formula	case	method	remark	Ti-O distance at the transition state (a bond that the reaction breaks) [Å]	lower bound on the transition state's imaginary frequency [cm-1]
bare TiN(100) facet	reaction Ti(OiPr)4 → Ti(OiPr)3* + OiPr* (dissociative adsorption), 1.16 nm² cell	r2SCAN+rVV10	a structure isn't fully relaxed; crowded by its periodic images	3.79	48